DFT results

r²SCAN predicts that V2TeO7 in P21212 has a volumetric mass density of 3.39 g cm⁻³ and an atomization energy per atom of 5.18 eV per atom.